Calculations on the Sn(Si)-Si(i) associate in Si (silicon) (charge +1, spin 1/2, about Cs symmetry, nucleus: Si with 4 Si at 2.35 to 2.38 Å, 3.06 Å from the atom with the most spin, mean of 2 alike) with PBEsol on HSE06 geometries (remark: this charge is never the stable one) yield a net spin on the atom (in its Voronoi cell) of 0.021 electrons.

Calculations on the O(C)-P(Si) associate in 4H-silicon carbide (4H polytype, charge +2, spin 1/2, on the hexagonal site of C and the quasi-cubic site of Si, about Cs symmetry, nucleus: Si with 4 C at 1.87 to 1.91 Å, 2.91 Å from the atom with the most spin) with DD-PBE0 on HSE06 geometries yield a net spin on the atom (in its Voronoi cell) of 0.027 electrons.

With HSE06 hybrid DFT, we obtain for the v(Hf) defect in monoclinic hafnium oxide [P2_1/c] (charge -3, spin 1/2, about C1 symmetry, nucleus: Hf with 7 O at 2.05 to 2.25 Å, 4.05 Å from the atom with the most spin) (remark: this charge is never the stable one) a net spin on the atom (in its Voronoi cell) of 0.006 electrons, a net p spin on the atom (in its PAW sphere) of 0.001 electrons and a net d spin on the atom (in its PAW sphere) of 0.004 electrons.

Calculations on Mg on Sn's site in rutile SnO2 [P42/mnm] (charge -1, spin 1/2, about Cs symmetry, nucleus: Sn with 6 O at 2.02 to 2.09 Å, 4.78 Å from the atom with the most spin, mean of 2 alike) with PBEsol on HSE06 geometries yield a net spin on the atom (in its Voronoi cell) of -0.001 electrons.

Calculations on As on Si's site next to C on O's site in alpha-quartz SiO2 [P3221] (charge 0, spin 1/2, about C1 symmetry, nucleus: Si with 3 O at 1.60 to 1.63 Å and 1 C at 1.85 Å, 1.85 Å from the atom with the most spin) with HSE06 hybrid DFT yield a net spin on the atom (in its Voronoi cell) of 0.025 electrons, a net s spin on the atom (in its PAW sphere) of -0.005 electrons, a net p spin on the atom (in its PAW sphere) of -0.004 electrons and a net d spin on the atom (in its PAW sphere) of 0.010 electrons.

With r2SCAN on HSE06 geometries, we obtain for the C(N)-H(i) associate in sinoite (disilicon dinitride oxide) (charge -1, spin 1/2, about C1 symmetry, nucleus: Si with 1 O at 1.63 Å, 2 N at 1.73 to 1.75 Å and 1 C at 1.77 Å, 2.65 Å from the atom with the most spin) (remark: this charge is never the stable one) a net spin on the atom (in its Voronoi cell) of 0.026 electrons.

With HSE06 hybrid DFT, we obtain for interstitial Si in beta-Si3N4 [P63/m] (charge -1, spin 1/2, about Cs symmetry, nucleus: Si with 4 N at 1.72 to 1.80 Å, 2.84 Å from the atom with the most spin, mean of 2 alike) a net spin on the atom (in its Voronoi cell) of 0.018 electrons, a net s spin on the atom (in its PAW sphere) of 0.001 electrons and a net d spin on the atom (in its PAW sphere) of 0.003 electrons.

Calculations on the B(Si) defect in hafnon (hafnium silicate) (charge +1, spin 1, about C2v symmetry, nucleus: Hf with 8 O at 2.07 to 2.46 Å, 2.46 Å from the atom with the most spin) with HSE06 hybrid DFT (remark: a lower, rearranged state exists) yield a net spin on the atom (in its Voronoi cell) of -0.014 electrons, a net p spin on the atom (in its PAW sphere) of -0.001 electrons and a net d spin on the atom (in its PAW sphere) of -0.012 electrons.

Calculations on the C(Al)-H(i) associate in alpha-alumina [R-3c] (charge +1, spin 1/2, about C1 symmetry, nucleus: C with 3 O at 1.38 to 1.40 Å, part of the defect and with the most spin) with r2SCAN on HSE06 geometries (remark: this charge is never the stable one) yield a net spin on the atom (in its Voronoi cell) of 0.679 electrons.

Calculations on the v(Ge)-F(i) associate in Ge (germanium) (at the measured lattice, charge -2, spin 1/2, about C1 symmetry, nucleus: Ge with 4 Ge at 2.46 to 2.52 Å, 2.52 Å from the atom with the most spin) with HSE06 hybrid DFT (remark: probably depends on the cell's size; sensitive to the k-mesh) yield a net spin on the atom (in its Voronoi cell) of 0.058 electrons, a net s spin on the atom (in its PAW sphere) of 0.006 electrons, a net p spin on the atom (in its PAW sphere) of 0.024 electrons and a net d spin on the atom (in its PAW sphere) of 0.002 electrons.

With PBEsol on HSE06 geometries, we obtain for W on Ti's site in rutile TiO2 [P42/mnm] (charge +1, spin 1/2, about D2h symmetry, nucleus: W with 6 O at 1.91 to 1.98 Å, part of the defect and with the most spin) a net spin on the atom (in its Voronoi cell) of 0.378 electrons.

With r2SCAN on HSE06 geometries, we obtain for F on O's site in HfZrO4 [Pc] (polar orthorhombic phase, Hf and Zr in alternate (001) planes, charge 0, spin 1/2, on the O site with 1 Hf and 2 Zr at a mean 2.11 Å, about C1 symmetry, nucleus: Hf with 7 O at 2.05 to 2.25 Å, 3.25 Å from the atom with the most spin) a net spin on the atom (in its Voronoi cell) of 0.074 electrons.

Calculations on the Co(Ga) defect in InGaZnO4 (IGZO) [P2/m] (Ga and Zn ordered in rows, charge 0, spin 2, about Cs symmetry, nucleus: Co with 5 O at 1.87 to 2.16 Å, part of the defect and with the most spin) with PBEsol on HSE06 geometries yield a net spin on the atom (in its Voronoi cell) of 2.885 electrons.

With DD-PBE0 on HSE06 geometries, we obtain for the Ti(Ga)-v(Ga) associate in monoclinic gallium oxide (charge 0, spin 1, on the Ga site with 4 O at a mean 1.84 Å and the Ga site with 4 O at a mean 1.84 Å, about C2h symmetry, nucleus: Ti with 6 O at 1.96 to 1.97 Å, part of the defect, 3.71 Å from the atom with the most spin) a net spin on the atom (in its Voronoi cell) of -0.001 electrons.